First-principles data

Formula	Symmetry	Functional	Volume [Å^3/atom]
TaSb3O7	P1, no. 1	r2SCAN+rVV10	14.7
IO3	P-1, no. 2	r2SCAN+D4	13.6
SrCaGa4O8	Imm2, no. 44	r2SCAN meta-GGA	13.5
Ba7Pd5	C2/m, no. 12	r2SCAN meta-GGA	36.8
Sr2Rh6P5	I4/mmm, no. 139	r2SCAN meta-GGA	17.4
Y2Pd2In	P4/mbm, no. 127	r2SCAN meta-GGA	22.0
Ag2GeTeSe2	Cmc21, no. 36	HSE06+D3	26.4
Hg5TeSe4	P3m1, no. 156	r2SCAN+rVV10	30.1
Ba7Pt5	C2/m, no. 12	r2SCAN meta-GGA	35.5
Mg3Sn2O7	Cmc21, no. 36	r2SCANh	10.9
Sr3GaGe3	Imm2, no. 44	r2SCAN meta-GGA	27.2
GaSiO3	I41/a, no. 88	r2SCAN meta-GGA	15.7